According to DFT-HSE06, NbSi4Ti [P-1, No. 2] has a density of states within about 0.4 eV of the Fermi energy of 0.325 states/eV per atom, a polycrystalline shear modulus in the Voigt-Reuss-Hill approximation of 104.9 GPa, a polycrystalline Young's modulus (Hill) of 257.3 GPa, a highest Gamma-point phonon wavenumber of the calculated cell of 462.6 cm⁻¹, a mixing energy relative to NbSi2 and TiSi2 in the Cmcm structure of 4.904 meV/atom and a polycrystalline Poisson's ratio ν (Hill average) of 0.227.

At the DFT-PBEsol level, Sr2Ir2Zn3Cd [Pm] shows a density of states within about 0.4 eV of the Fermi energy of 0.485 states/eV per atom, a polycrystalline shear modulus in the Voigt-Reuss-Hill approximation of 21.04 GPa, a polycrystalline Young's modulus (Hill) of 56.74 GPa, a highest Gamma-point phonon wavenumber of the calculated cell of 235.8 cm⁻¹, a mixing energy relative to SrIrZn2 and SrIrCd2 in the R3m structure of 31.03 meV/atom and a polycrystalline Poisson's ratio ν (Hill average) of 0.348.

According to DFT-r2SCAN, C2N4V3Zr3 [P3m1, No. 156] has a density of states within about 0.4 eV of the Fermi energy of 0.514 states/eV per atom.

At the DFT-HSE06 level, GeTi [Cmcm, No. 63] shows a density of states within about 0.4 eV of the Fermi energy of 0.379 states/eV per atom.